DFT results

With PBEsol+SOC, we obtain for tetragonal CaLa5S8 [I-4, No. 82] a density of states within about 0.4 eV of the Fermi level of 0.511 states/eV per atom. With HSE06, we obtain for a neutral Si-on-Ge antisite (site 2 of 2) in Ge2Si3C3 [Pm] (32-atom cell) a density of states within about 0.4 eV of the Fermi level of 0.129 states/eV per atom. With r2SCAN, we obtain for Cd substituting for In in BaInO3 [Pm-3m] (1 in 7) a density of states within about 0.4 eV of the Fermi level of 0.820 states/eV per atom. Calculations on a neutral H interstitial in ZrTa2C3 [C2/c] (36-atom cell) with rMS-RPBEl yield a density of states within about 0.4 eV of the Fermi level of 0.269 states/eV per atom. With r2SCAN, we obtain for orthorhombic Cu2ReCo3Si3 [Amm2, No. 38] a density of states within about 0.4 eV of the Fermi level of 0.564 states/eV per atom. Calculations on Au substituting for Cr (site 2 of 2) in Cr2MoVO6 [R3] (1 in 8) with HSE06 yield a density of states within about 0.4 eV of the Fermi level of 0.064 states/eV per atom, a spin polarisation near the Fermi level of -100 %, a net spin moment of the cell of 3 μB and a largest spin moment on one atom of 2.556 μB. Calculations on a neutral P vacancy in Pa3P4 [I-43d] (28-atom cell) with HSE06 yield a density of states within about 0.4 eV of the Fermi level of 0.877 states/eV per atom. With EV93, we obtain for orthorhombic Ni2B [Pnma, No. 62] a density of states within about 0.4 eV of the Fermi level of 0.614 states/eV per atom. With PBEsol, we obtain for CoNiCuAl2 [P3m1] a density of states within about 0.4 eV of the Fermi level of 0.601 states/eV per atom. With r2SCAN, we obtain for the neutral sulfur vacancy (6-fold site) in tetragonal La6YS8 [I4/mmm, No. 139] (30-atom host supercell) a density of states within about 0.4 eV of the Fermi level of 0.433 states/eV per atom. Calculations on the neutral zirconium vacancy (site 2 of 2) in hexagonal Zr4AuSnC2 [P-6m2, No. 187] (32-atom host supercell) with HSE06 yield a density of states within about 0.4 eV of the Fermi level of 0.398 states/eV per atom. With HSEsol, we obtain for a neutral Ni vacancy (site 1 of 3) in CrRh2Ni5 [Pbam] (32-atom cell) a density of states within about 0.4 eV of the Fermi level of 0.420 states/eV per atom, a spin polarisation near the Fermi level of -13.63 % and a largest spin moment on one atom of 3.059 μB. With r2SCAN, we obtain for nickel-site copper (next to 8 Al, 4 Ir, 1 Ni and 1 Pt) in monoclinic IrPtNi2Al4 [Cm, No. 8] (substitution level 1/8) a density of states within about 0.4 eV of the Fermi level of 0.396 states/eV per atom. Calculations on a neutral boron interstitial defect in tetragonal YbSi3 [I4/mmm, No. 139] (64-atom host supercell) with LDA yield a density of states within about 0.4 eV of the Fermi level of 0.344 states/eV per atom. Calculations on tin-site lead (site 1 of 2) in tetragonal In5Sn3 [P4/mmm, No. 123] (with 16.7% lead) with LDA yield a density of states within about 0.4 eV of the Fermi level of 0.490 states/eV per atom. With BEEF-vdW, we obtain for monoclinic Ti3ZnAl [C2/c, No. 15] a density of states within about 0.4 eV of the Fermi level of 0.994 states/eV per atom. With LDA, we obtain for tetragonal Ir3PtAl4 [P4/mmm, No. 123] a density of states within about 0.4 eV of the Fermi level of 0.207 states/eV per atom. Calculations on hexagonal CaPtAs [P-6m2, No. 187] with r2SCAN (remark: doubtful) yield a density of states within about 0.4 eV of the Fermi level of 0.392 states/eV per atom. Calculations on orthorhombic CaPtGe [Imm2, No. 44] with HSE06 yield a density of states within about 0.4 eV of the Fermi level of 0.300 states/eV per atom. With r2SCAN, we obtain for zirconium-site niobium in tetragonal ordered Hf0.5Zr0.5Ag [P4mm, No. 99] (with 10% niobium) a density of states within about 0.4 eV of the Fermi level of 0.500 states/eV per atom. Calculations on a neutral Sb-on-Ge antisite (6-fold site) in GeBiSbTe4 [P2] (28-atom cell) with PBEsol yield a density of states within about 0.4 eV of the Fermi level of 0.287 states/eV per atom. Calculations on Si substituting for Al in L12 TiAl3 [Pm-3m] (1 in 48) with PBEsol yield a density of states within about 0.4 eV of the Fermi level of 0.547 states/eV per atom. With LAK, we obtain for indium-site mercury in orthorhombic ordered In0.5Ga0.5Sb [C222, No. 21] (substitution level 1/8) a density of states within about 0.4 eV of the Fermi level of 0.357 states/eV per atom. Calculations on tantalum-site niobium (site 1 of 2) in hexagonal Ta3AlB8 [P6/mmm, No. 191] (substitution level 1/12) with r2SCAN yield a density of states within about 0.4 eV of the Fermi level of 0.237 states/eV per atom. Calculations on molybdenum-site scandium (site 1 of 2) in trigonal Mo2V2S7Se [P3m1, No. 156] (substitution level 1/6) with r2SCAN+D3(BJ) yield a density of states within about 0.4 eV of the Fermi level of 0.250 states/eV per atom, a spin polarisation near the Fermi level of -7.49 %, a net spin moment of the cell of 5.923 μB and a largest spin moment on one atom of 1.105 μB. Calculations on cobalt-site gallium in tetragonal CoTe [P4/nmm, No. 129] (substitution level 1/16) with rVV10 yield a density of states within about 0.4 eV of the Fermi level of 1.050 states/eV per atom. Calculations on Pt2S2SeTe [P2/m] with LDA yield a density of states within about 0.4 eV of the Fermi level of 0.261 states/eV per atom. Calculations on monoclinic CoPdPt2Cu10 [Pm, No. 6] with OFR2 yield a density of states within about 0.4 eV of the Fermi level of 0.444 states/eV per atom, a spin polarisation near the Fermi level of -23.52 % and a largest spin moment on one atom of 1.759 μB. Calculations on barium-site cesium (next to 12 Ag and 6 Au) in orthorhombic Ba2Au5Ag5 [Pmmm, No. 47] (with 25% cesium) with r2SCAN yield a density of states within about 0.4 eV of the Fermi level of 0.347 states/eV per atom. Calculations on the neutral silicon vacancy in trigonal Zr6FeSi2 [P31m, No. 157] (27-atom host supercell) with r2SCAN yield a density of states within about 0.4 eV of the Fermi level of 1.035 states/eV per atom. With LDA, we obtain for orthorhombic TiBr2I [Cmcm, No. 63] a density of states within about 0.4 eV of the Fermi level of 1.190 states/eV per atom and a largest spin moment on one atom of 0.152 μB. Calculations on hafnium-site zirconium (12-fold site) in trigonal Hf6VAs2 [P31m, No. 157] (substitution level 1/18) with r2SCAN+SOC yield a density of states within about 0.4 eV of the Fermi level of 0.716 states/eV per atom.